Simulation summary

RPBE gives Cu₃Co (space group No. 166) a D(E) averaged from about 0.2 eV below to about 0.2 eV above E_F of 0.623 states/eV per atom, a mean Fermi speed of 4.513 10⁵ m/s, an electron spin polarization in an energy window around E_F of -48.37 % and a largest single-site spin moment (m_max) of 1.645 Bohr magnetons.
PBE+D3(BJ) gives Al₄Ba (space group No. 139) (at 1 GPa) a D(E) averaged from about 0.2 eV below to about 0.2 eV above E_F of 0.246 states/eV per atom.
rev-vdW-DF2 gives NbVTe₄ (space group No. 187) (at 4 GPa) a D(E) averaged from about 0.2 eV below to about 0.2 eV above E_F of 0.806 states/eV per atom, an electron spin polarization in an energy window around E_F of -15.18 % and a largest single-site spin moment (m_max) of 0.774 Bohr magnetons.
WC predicts that a two-dimensional crystal of NbTe₂ has a D(E) averaged from about 0.2 eV below to about 0.2 eV above E_F of 0.720 states/eV per atom.
optB88-vdW predicts that L12 Zn₃Ti (space group No. 221) has a D(E) averaged from about 0.2 eV below to about 0.2 eV above E_F of 0.815 states/eV per atom, a mean Fermi speed of 3.444 10⁵ m/s, a Voigt–Reuss–Hill shear modulus of 49.80 GPa, an E_Hill of 128.4 GPa, a C11 of 134.6 GPa and a C12 of 84.56 GPa.
GGA-PBEsol gives Ni₂Pt₂SiGe₃ (space group No. 6) a D(E) averaged from about 0.2 eV below to about 0.2 eV above E_F of 0.364 states/eV per atom.
WC+SOC predicts that a two-dimensional crystal of TaS₂ has a D(E) averaged from about 0.2 eV below to about 0.2 eV above E_F of 0.697 states/eV per atom.
r²SCAN gives TiHf₃N₄ (space group No. 12) a D(E) averaged from about 0.2 eV below to about 0.2 eV above E_F of 0.370 states/eV per atom.
GGA-PBEsol predicts that MAX-phase V₂CGe (at the lattice parameters of Cr₂CGe) has a D(E) averaged from about 0.2 eV below to about 0.2 eV above E_F of 0.621 states/eV per atom.
r²SCAN+D3(BJ) gives Se (space group C2/m) (remark: doubtful) a D(E) averaged from about 0.2 eV below to about 0.2 eV above E_F of 0.101 states/eV per atom.
GGA-PBEsol gives a sheet of MnTe (on the lattice of CuTe) a D(E) averaged from about 0.2 eV below to about 0.2 eV above E_F of 0.815 states/eV per atom, an electron spin polarization in an energy window around E_F of 44.20 % and a largest single-site spin moment (m_max) of 1.556 Bohr magnetons.
r²SCAN+rVV10 gives PbCo₄Fe₂Si (space group No. 166) a D(E) averaged from about 0.2 eV below to about 0.2 eV above E_F of 0.466 states/eV per atom, an electron spin polarization in an energy window around E_F of -27.96 % and a largest single-site spin moment (m_max) of 3.036 Bohr magnetons.
GGA-PBE predicts that WMo (space group Cmmm) has a D(E) averaged from about 0.2 eV below to about 0.2 eV above E_F of 0.539 states/eV per atom, a mean Fermi speed of 7.543 10⁵ m/s, a Voigt–Reuss–Hill shear modulus of 132.1 GPa, an E_Hill of 342.9 GPa, a relative energy E_rel (reference: Cmme structure) of -3.51 meV atom⁻¹ and a Poisson's ratio (Voigt–Reuss–Hill average) of 0.298.
GGA-PBEsol predicts that InAuSb2 (space group C2/m) has a D(E) averaged from about 0.2 eV below to about 0.2 eV above E_F of 0.480 states/eV per atom.
GGA-PBE gives Ag (space group Fm-3m) a D(E) averaged from about 0.2 eV below to about 0.2 eV above E_F of 0.274 states/eV per atom, a mean Fermi speed of 14.04 10⁵ m/s, a Voigt–Reuss–Hill shear modulus of 27.35 GPa, an E_Hill of 74.48 GPa, a C11 of 109.5 GPa and a C12 of 80.12 GPa. In experiments on it, the shear modulus is 30.3 GPa (293 K, isotropic aggregate), the Young's modulus is 81 GPa (fcc, 293 K), the C11 is 120 GPa (fcc, single crystal, 298 K) and the C12 is 93.4 GPa (single crystal, 293 K).
rSCAN predicts that PdPtGe₂ (space group No. 26) has a D(E) averaged from about 0.2 eV below to about 0.2 eV above E_F of 0.264 states/eV per atom.